Simulation summary

Within PBEsol, Cd3Pb4S3Se4 (Cm) is found to have a formation energy of -0.50 eV per atom.

Within LDA, Zn3PbSe4 (Pm-3m) is found to have a formation energy of -0.33 eV per atom.

Ru7NiSi12 (C222) was studied in r2SCAN, where its formation energy equals -0.50 eV per atom.

Within LDA, CaTlTeI (R3m) is found to have a formation energy of -1.24 eV per atom.